Task: estimate the r2SCAN result for KCrP<sub>2</sub>S<sub>7</sub> in C2, #5 (temp. 300 K).
Answer: median v<sub>g</sub> (heat carriers, highest-κ direction) 1.3 km s⁻¹ and median lifetime of phonons carrying heat along the best-conducting direction 1.6 ps

Q: What does r2SCAN give for Li<sub>3</sub>Ga(BO<sub>3</sub>)<sub>2</sub> in P-1, #2 (temp. 300 K)?
A: The median v<sub>g</sub> (heat carriers, highest-κ direction) is 2.9 km s⁻¹ and the median lifetime of phonons carrying heat along the best-conducting direction is 7.8 ps.

Task: estimate the r2SCAN result for MgGa<sub>4</sub>O<sub>7</sub> in C2/c, #15 (temp. 600 K).
Answer: median group speed of heat-carrying modes in the direction of poorest heat conduction 1.9 km s⁻¹ and τ<sub>median</sub> of heat carriers along the axis of smallest κ 4.3 ps

Q: What does r2SCAN+rVV10 give for CuAlP<sub>2</sub>Se<sub>6</sub> in R3, #146 (temp. 600 K)?
A: The median group speed of heat-carrying modes in the direction of poorest heat conduction is 1.5 km s⁻¹ and the τ<sub>median</sub> of heat carriers along the axis of smallest κ is 11 ps.

Task: estimate the r2SCAN+U result for MnPdTeO<sub>6</sub> in P-31c, #163 (temp. 600 K).
Answer: median v<sub>g</sub> (heat carriers, highest-κ direction) 2.6 km s⁻¹ and median lifetime of phonons carrying heat along the best-conducting direction 5.9 ps

Task: estimate the r2SCAN result for petedunnite (CaZnSi2O6) in C2/c (at 600 K).
Answer: median group speed of heat-carrying modes in the direction of poorest heat conduction 2.7 km s⁻¹ and τ<sub>median</sub> of heat carriers along the axis of smallest κ 2.7 ps

Q: What does r2SCAN+rVV10 give for CuPt2F12 in P-1 (at 300 K)?
A: The median v<sub>g</sub> (heat carriers, highest-κ direction) is 1.6 km s⁻¹ and the median lifetime of phonons carrying heat along the best-conducting direction is 9.5 ps.

Task: estimate the r2SCAN+U result for SrV<sub>4</sub>O<sub>9</sub> in P4/n, #85 (temp. 600 K).
Answer: median v<sub>g</sub> (heat carriers, highest-κ direction) 2.7 km s⁻¹ and median lifetime of phonons carrying heat along the best-conducting direction 6.6 ps

Task: estimate the r2SCAN+rVV10 result for PdSiSeS<sub>2</sub> in C2/m, #12 (temp. 300 K).
Answer: median v<sub>g</sub> (heat carriers, highest-κ direction) 2.7 km s⁻¹ and median lifetime of phonons carrying heat along the best-conducting direction 18 ps

Q: What does r2SCAN give for RbVO<sub>2</sub>(IO<sub>3</sub>)<sub>2</sub> in P-1, #2 (temp. 300 K)?
A: The median group speed of heat-carrying modes in the direction of poorest heat conduction is 0.91 km s⁻¹ and the τ<sub>median</sub> of heat carriers along the axis of smallest κ is 5.8 ps.

Task: estimate the r2SCAN result for AgTeO<sub>4</sub> in P2<sub>1</sub>/c, #14 (temp. 600 K).
Answer: median v<sub>g</sub> (heat carriers, highest-κ direction) 2.4 km s⁻¹ and median lifetime of phonons carrying heat along the best-conducting direction 8.2 ps

Task: estimate the r2SCAN+rVV10 result for tungsten(IV) telluride in P-6m2, #187 (temp. 600 K).
Answer: median group speed of heat-carrying modes in the direction of poorest heat conduction 1.2 km s⁻¹ and τ<sub>median</sub> of heat carriers along the axis of smallest κ 100 ps